Simulation summary

We ran PET-OMAD-S (machine-learned potential) on a (11$\bar{2}$0) slab of S1 Se1 Sn2 [R$\bar{3}$m, no. 166] (8.3 Å thick film) and found that its surface energy is 0.27 J/m².

We ran PBE on Ba3 O9 Sn1 Ti1 Zr1 [Amm2, no. 38] (remark: doubtful: the cell and its end members may not have kept one structure) and found that its energy of mixing from Ba3Ti2SnO9 and Ba3Zr2SnO9 in the Cmmm structure is 2.316 meV/atom.